First-principles data

Task: estimate the r2SCAN+rVV10 result for the (116) surface of In2AlN3 (space group I-4m2).
Answer: ionization energy 5.32 eV